Computed values

BaTe3V (Cmc2_1) | r2SCAN+rVV10 | magnetic moment at the V site: 1.76 μB
Cl6Li2MgPb (R3) | r2SCAN shifted to the HSE06 gap + SOC | refractive index for 589 nm light polarised normal to the c axis: 1.92 | c-axis refractive index at 589 nm: 1.90
DyP5 (P2_1/m) | r2SCAN meta-GGA | conduction-band effective mass: 0.49 m₀
AgGdO12P4 (P2_1/c) | r2SCAN meta-GGA | conduction-band density-of-states effective mass: 47 m₀ | effective density of states in the conduction band at room temperature: 8.2e+21 cm⁻³ | gap to the next-higher conduction band in the same spin channel: 0.00 eV | energy of the opposite-spin conduction band minimum above the CBM: 0.35 eV | m_h*: 47 m₀ | density-of-states mass m_d* for holes: 19 m₀
In2O16P4Sr3 (P2_1/c) | r2SCAN meta-GGA | conduction-band effective mass: 0.52 m₀
BiPdSb (P4/nmm) | r2SCAN+rVV10 | N(E_F) with SOC: 0.29 per eV per atom
IrRhSn2Sr (P4/nmm) | r2SCAN meta-GGA | ε_1 at 633 nm: -5.9 | dielectric loss factor ε″ at 633 nm wavelength: 13
Ge3La3Si2 (Cmcm) | r2SCAN meta-GGA | E_form: -0.73 eV atom⁻¹
Cu2ScZr (Pm) | r2SCAN meta-GGA | elastic tensor component C11: 142 GPa | elastic tensor component C12: 76.0 GPa | elastic tensor component C13: 73.2 GPa | elastic tensor component C22: 171 GPa | elastic tensor component C23: 86.9 GPa | elastic tensor component C33: 169 GPa
Co3Ir (P-6m2) | r2SCAN meta-GGA | distance between nearest cobalt atoms: 2.45 Å | distance between nearest iridium atoms: 2.60 Å
CsGd2LiO4 (Cmcm) | r2SCAN meta-GGA | shortest Li–O distance: 1.96 Å | shortest Gd–O distance: 2.28 Å | shortest Cs–O distance: 3.08 Å
LaZnFeSnO6 (Pc) | r2SCAN+U | Fe 3d PDOS per atom integrated over occupied states: 5.6 | centroid of the occupied Fe 3d PDOS (E_VBM = 0): -5.41 eV | Sn 5s PDOS per atom integrated over occupied states: 0.6 | centroid of the occupied Sn 5s PDOS (E_VBM = 0): -6.49 eV | Sn 5p PDOS per atom integrated over occupied states: 0.9 | centroid of the occupied Sn 5p PDOS (E_VBM = 0): -3.81 eV
RbPb2YCl8 (P2/m) | r2SCAN+rVV10 | Rb 4p PDOS per atom integrated over occupied states: 6.0 | centroid of the occupied Rb 4p PDOS (E_VBM = 0): -8.61 eV | Pb 6s PDOS per atom integrated over occupied states: 2.0 | centroid of the occupied Pb 6s PDOS (E_VBM = 0): -5.86 eV | Pb 6p PDOS per atom integrated over occupied states: 1.2 | Y 4d PDOS per atom integrated over occupied states: 1.6
Tl2GaPaF8 (I-4m2) | r2SCAN meta-GGA | E_form: -2.96 eV atom⁻¹
AgAlGe2Sr (I-4m2) | r2SCAN meta-GGA | CIELAB lightness: 75 | a*: -1 | b* (CIELAB color): -7 | CIE 1976 a,b chroma: 7
AlGe2In3La3 (P-62m) | r2SCAN meta-GGA | worst-axis resistivity scaling figure of merit ρ_0 × λ: 50.3 ×10⁻¹⁶ Ω m²
P2PtRb3 (C2/c) | r2SCAN+rVV10 | electric field gradient (EFG) V_zz at phosphorus nuclei: -6.77 ×10²¹ V/m² | EFG asymmetry parameter η at the P site: 0.49
As5Cs2Ga3O18 (C2/c) | HSE06 hybrid DFT | calculated minimum direct energy gap: 4.82 eV | calculated band gap with SOC: 4.76 eV
Nb14RhW (Cmmm) | r2SCAN meta-GGA | R(450 nm): 57 % | R(550 nm): 61 % | R(633 nm): 63 % | R(650 nm): 64 %
GeTe3 (Pmm2) | r2SCAN+rVV10 | ρ: 6.29 g/cm³
IrNbS4 (Pmn2_1) | r2SCAN + SOC | SOC-corrected r2SCAN band gap: 0.37 eV
Cr2FeS3Se (Imm2) | r2SCAN meta-GGA | electron mass parallel to the c-axis: 2.0 m₀ | electron effective mass along a: 5.7 m₀ | electron effective mass m_e* along the b direction: 6.4 m₀
Sn2BiTe (I41/amd) | r2SCAN+rVV10 | calculated band gap E_g: 0.00 eV
Sc3Sn (I4/mmm) | r2SCAN meta-GGA | interband imaginary permittivity ε″ at 0.5 eV: 34 | interband imaginary permittivity ε″ at 0.75 eV: 38 | interband imaginary permittivity ε″ at 1 eV: 28 | interband imaginary permittivity ε″ at 1.25 eV: 23 | interband imaginary permittivity ε″ at 1.5 eV: 19 | interband imaginary permittivity ε″ at 2 eV: 19
As6Ru7Zr4 (Im-3m) | r2SCAN meta-GGA | incompressibility: 205 GPa
CaMoN2O (P1) | r2SCAN meta-GGA | conduction-band effective mass at 20° from the a axis: 0.62 m₀ | electron effective mass m_e* at 15° to [10−1]: 1.0 m₀ | electron effective mass m* along a direction tilted 18° from the reciprocal axis b*: 7.2 m₀
As2C2Hf3Nb (P3m1) | r2SCAN meta-GGA | Hf 5d PDOS per atom integrated over occupied states: 2.9 | Nb 4d PDOS per atom integrated over occupied states: 4.1 | occupied Nb 4d band center relative to the Fermi level: -3.06 eV | C 2p PDOS per atom integrated over occupied states: 3.3 | occupied C 2p band center relative to the Fermi level: -3.55 eV | As 4s PDOS per atom integrated over occupied states: 1.5
InLa2N3 (C2/c) | r2SCAN shifted to the HSE06 gap | long-wavelength refractive index: 2.69 | electronic part of the relative permittivity (ε_el): 7.24 | real refractive index (589 nm): 2.92 | static electronic birefringence: 0.213 | optical birefringence at 589 nm: 0.288 | E_onset (direct absorption, α = 1/μm): 2.68 eV
Co(VO)2(PO4)2 (P21/c) | r2SCAN+U | maximum local spin magnetic moment μ_spin within a sphere: 2.61 μB | energy change from the most favourable altermagnetic order to the most favourable competing order: -6.2 meV per magnetic atom
B4UW (Pbam) | r2SCAN meta-GGA | mean net atomic charge of U from Bader analysis: 1.62 e | mean net atomic charge of W from Bader analysis: 0.79 e | mean net atomic charge of B from Bader analysis: -0.60 e
Ba2CaS3 (P-3m1) | r2SCAN+rVV10 | energy separation between the two highest valence bands: 0.03 eV
Cu2Y6Zn (Immm) | r2SCAN meta-GGA | net spin moment: 0.03 μB per atom